r2SCAN-D4//ωB97X-D3(BJ) gives the gas-phase dissociative ionization e⁻ + CF3CH=CF2 → CF3CCF2⁺ (rearranged) + H + 2 e⁻ (parent molecule: 1,1,3,3,3-pentafluoropropene) a thermochemical reaction threshold ΔE(0 K) of 12.45 eV. ωB97M-V//ωB97X-D3(BJ) predicts that the gas-phase dissociative ionization e⁻ + AlMe2(OH) → AlMe2⁺ + OH + 2 e⁻ (remark: not checked against measurements) has a thermochemical reaction threshold ΔE(0 K) of 11.67 eV. ωB97M-V//ωB97X-D3(BJ) gives the gas-phase dissociative electron attachment e⁻ + Ti(NCO)(OMe)3 → Ti(NCO)(OMe)2⁻ + OCH3 (remark: not checked against measurements; a ground state's spin is unsure) a thermochemical reaction threshold ΔE(0 K) of 3.13 eV. B2GP-PLYP-D3(BJ)//ωB97X-D3(BJ) predicts that the gas-phase dissociative ionization e⁻ + SiH3F → SiH3 + F⁺ + 2 e⁻ (remark: not checked against measurements) has a thermochemical reaction threshold ΔE(0 K) of 23.77 eV. B2GP-PLYP-D3(BJ)//ωB97X-D3(BJ) predicts that the gas-phase DEA reaction AlH$_{2}$(NH$_{2}$) + e⁻ → AlH(NH$_{2}$)⁻ + H (remark: not checked against measurements) has a thermochemical reaction threshold ΔE(0 K) of 2.73 eV. B2GP-PLYP-D3(BJ)//ωB97X-D3(BJ) gives the gas-phase dissociative electron attachment e⁻ + TiCl(OMe)3 → Ti(OMe)3 + Cl⁻ (remark: not checked against measurements) a thermochemical reaction threshold ΔE(0 K) of 0.90 eV. CCSD(T)//ωB97X-D3(BJ) predicts that the reaction SiF$_{3}$I(g) + e⁻ → SiF$_{3}$⁺(g) + I(g) + 2e⁻ (remark: not checked against measurements) has a thermochemical reaction threshold ΔE(0 K) of 12.44 eV. ωB97M-V//ωB97X-D3(BJ) gives the gas-phase dissociative ionization e⁻ + Hf(NMe2)2(OEt) → Hf(NMe2)(OEt)⁺ + NMe2 + 2 e⁻ (remark: not checked against measurements) a thermochemical reaction threshold ΔE(0 K) of 9.60 eV. r2SCAN-D4//ωB97X-D3(BJ) gives the reaction (SiF$_{3}$)$_{2}$O(g) + e⁻ → SiF$_{3}$O⁻(g) + SiF$_{3}$⁺(g) + e⁻ (parent molecule: hexafluorodisiloxane) (remark: not checked against measurements) a thermochemical reaction threshold ΔE(0 K) of 11.12 eV. PBE0-D3(BJ)//ωB97X-D3(BJ) predicts that the gas-phase dissociative ionization e⁻ + Mo(NtBu)F → MoF + NtBu⁺ (rearranged) + 2 e⁻ (remark: not checked against measurements) has a thermochemical reaction threshold ΔE(0 K) of 10.60 eV. PBE0-D3(BJ)//ωB97X-D3(BJ) predicts that the gas-phase dissociative ionization e⁻ + RuHF → RuF⁺ + H + 2 e⁻ (remark: not checked against measurements; a ground state's spin is unsure) has a thermochemical reaction threshold ΔE(0 K) of 10.88 eV. r2SCAN-D4//ωB97X-D3(BJ) gives the gas-phase dissociative ionization e⁻ + SbHMe → SbH + CH3⁺ + 2 e⁻ (remark: not checked against measurements) a thermochemical reaction threshold ΔE(0 K) of 12.20 eV. B2GP-PLYP-D3(BJ)//ωB97X-D3(BJ) gives the electron-induced heterolytic cleavage SiH(NH$_{2}$)$_{2}$ → Si(NH$_{2}$)$_{2}$⁺ + H⁻ in the gas phase (remark: not checked against measurements) a thermochemical reaction threshold ΔE(0 K) of 9.32 eV. PBE0-D3(BJ)//ωB97X-D3(BJ) predicts that the gas-phase dissociative ionization e⁻ + AlH3(AsH3) → AlH2(AsH3)⁺ + H + 2 e⁻ (remark: not checked against measurements) has a thermochemical reaction threshold ΔE(0 K) of 9.42 eV. B2GP-PLYP-D3(BJ)//ωB97X-D3(BJ) gives the gas-phase dissociative electron attachment e⁻ + BBr3(SMe2) → BBr2(SMe2) + Br⁻ (remark: not checked against measurements) a thermochemical reaction threshold ΔE(0 K) of 0.70 eV. PBE0-D3(BJ)//ωB97X-D3(BJ) gives the gas-phase dissociative ionization e⁻ + GeEt3Cl → GeEt2Cl + C2H5⁺ + 2 e⁻ (remark: not checked against measurements) a thermochemical reaction threshold ΔE(0 K) of 11.28 eV.